formula, case, functional, result
third transition state in the aqueous oxidation of the Al-Sb bond of Al(OH)2(H2O)-SbH2 (a cluster model of AlSb) by H2O2, "3 further explicit waters, etchant at 1 mol/L, multistep oxidation; at this point: Sb-O forms, Al-Sb breaks, O-O breaks and H transfer", ωB97M-V/SMD//B3LYP-D4, WBI of the Al–Sb bond to the leaving group 0.61; net atomic charge of the aluminum centre from intrinsic atomic orbitals 1.29 e; intrinsic atomic orbital (IAO) charge of the departing antimony -0.13 e
first transition state for Al–Sb bond cleavage in Al(OH)₂(H₂O)-SbH₂ (AlSb cluster model) by HF in water, "3 further explicit waters, etchant at 1 mol/L, a path on which the metal first binds the new group; at this point: Al-F forms and H transfer", ωB97M-V/SMD//B3LYP-D4, WBI of the Al–Sb bond to the leaving group 0.82; net atomic charge of the aluminum centre from intrinsic atomic orbitals 1.24 e; intrinsic atomic orbital (IAO) charge of the departing antimony -0.13 e; Wiberg bond index of the forming Al–F bond 0.15
solute Al(OH)₂(H₂O)-SbH₂ in liquid H2O, "reactant, before attack at the bond written as a dash", ωB97M-V/SMD//B3LYP-D4, WBI of the Al–Sb bond to the leaving group 0.86; net atomic charge of the aluminum centre from intrinsic atomic orbitals 1.28 e; intrinsic atomic orbital (IAO) charge of the departing antimony -0.09 e; E_HOMO -8.032 eV; LUMO energy (may be a diffuse state) 0.600 eV